With HSE06 (relaxed in HSE06) + transition-state theory with r2SCAN prefactors, we obtain for hydrogen interstitial (H_i) in amorphous InGaZnO4 (remark: a learned potential made the glass; the activation energy is too high, to judge by measurements) an inter-sample standard deviation of the diffusivity activation energy, charge state +1, between 100 and 400 °C of 0.15 eV.

Calculations on oxygen vacancy in amorphous In–Ga–Zn–O (In:Ga:Zn = 4:2:3) with r2SCAN + transition-state theory (remark: a learned potential made the glass; not checked against measurements) yield an inter-sample standard deviation of the diffusivity activation energy, charge state +2, between 100 and 400 °C of 0.15 eV.

With r2SCAN + transition-state theory, we obtain for interstitial H in amorphous In-Ga oxide (In:Ga = 1:1) (remark: a learned potential made the glass; the activation energy is too high, to judge by measurements) an inter-sample standard deviation of the diffusivity activation energy, charge state +1, between 100 and 400 °C of 0.14 eV.

With HISS + transition-state theory with r2SCAN prefactors, we obtain for oxygen vacancy in amorphous In–Ga–Zn–O (In:Ga:Zn = 2:1:2) (remark: a learned potential made the glass; not checked against measurements) an inter-sample standard deviation of the diffusivity activation energy, charge state +2, between 100 and 400 °C of 0.10 eV.

With HSE06 (relaxed in HSE06) + transition-state theory with r2SCAN prefactors, we obtain for an O vacancy in amorphous Ga-Zn oxide (Ga:Zn = 1:1) (remark: a learned potential made the glass; not checked against measurements) an inter-sample standard deviation of the diffusivity activation energy, charge state +2, between 100 and 400 °C of 0.25 eV.

Calculations on oxygen vacancy in amorphous Ga–Zn–O (Ga:Zn = 1:2) with DD-PBE0 + transition-state theory with r2SCAN prefactors (remark: a learned potential made the glass; not checked against measurements) yield an inter-sample standard deviation of the diffusivity activation energy, charge state +2, between 100 and 400 °C of 0.31 eV.

With r2SCAN + transition-state theory, we obtain for oxygen vacancy in amorphous In–Zn–O (In:Zn = 1:2) (remark: a learned potential made the glass; not checked against measurements) an inter-sample standard deviation of the diffusivity activation energy, charge state +2, between 100 and 400 °C of 0.21 eV.

With HISS + transition-state theory with r2SCAN prefactors, we obtain for O vacancy in a-Ga2O3 (remark: a learned potential made the glass; not checked against measurements) an inter-sample standard deviation of the diffusivity activation energy, charge state +2, between 100 and 400 °C of 0.28 eV.